Simulation summary

According to r2SCAN, a substitutional phosphorus dopant complexed with a substitutional tin dopant in diamond-cubic Ge (Fd-3m) (at the measured lattice, charge +1, C3v symmetry, atom: the defect's P, with 3 Ge and 1 Sn as neighbours) has an on-site force constant along the stiffest axis (all other atoms fixed) of 11.4 eV/Å², an on-site force constant along the intermediate principal axis (all other atoms fixed) of 11.0 eV/Å² and an on-site force constant along the softest direction (all other atoms fixed) of 11.0 eV/Å².

At the rev-vdW-DF2 level, SiCl₄* → SiCl₃* + Cl* on the Ni-terminated (100) surface of δ-Ni₂Si (b < a < c setting) with 3.8 SiCl/nm² preadsorbed (slab cell with a surface area of 1.05 nm²) (remark: the saddle is mainly another motion than the bond's breaking) shows a breaking Si-Cl bond distance at the TS of 2.08 Å, a magnitude of the imaginary frequency at the transition state in the rigid-slab approximation of 83 cm^-1, a net Bader charge on the adsorbate in the activated complex of -0.06 e and a ΔZPE‡ (forward) of -0.01 eV.

According to rev-vdW-DF2, PH₂(ads) → PH(ads) + H(ads) on Al/Cu-terminated θ-CuAl₂(101) (remark: not checked against measurements) has an energy of reaction with all species adsorbed separately of -0.19 eV.

According to HSE06, interstitial O near the interface of orthorhombic Hf0.5Zr0.5O2(100) on amorphous SiO2 (0.4 Å into the orthorhombic Hf0.5Zr0.5O2 from interface 2, bonded to 1 Hf + 1 Si + 1 Zr at charge +2, bonded to 1 Hf + 1 Si + 1 Zr at charge -2) (remark: one site in one model; the defect moves or rebonds away from this site; this method missed its lab check) has an effective U for charge state 0 of 1.89 eV and an effective U for charge state -1 of -1.89 eV.